DFT results

compound	space group	case	functional	remark	result
theta-Al$_{2}$O$_{3}$	-	point defect $\mathrm{Si_{Al}}$, q = 0, S = 1/2, 4-fold coordinated Al site with a mean O–Al distance of 1.77 Å, approximate C1 symmetry	PBEsol on HSE06 geometries	this charge is never the stable one	net spin on all the Al atoms 0.24 electrons; net spin on all the O atoms 0.43 electrons; net spin on all the Si atoms 0.33 electrons
wurtzite AlN	#186	($\mathrm{Sc_{Al}}$–$\mathrm{Li_{Al}}$) defect complex, spin-3/2 center with charge +1, near-Cs symmetry	hybrid DFT (HSE06)	-	net spin on all the Al atoms 0.00 electrons; net spin on all the Li atoms 0.12 electrons; net spin on all the N atoms 2.88 electrons; net spin on all the Sc atoms 0.00 electrons